Calculated properties

Task: estimate the DFT-PBE result for TiMoSi₂ (Pmn2₁, #31).
Answer: a 3.964 Å, unit cell dimension b 6.067 Å and cell parameter along the c axis 4.856 Å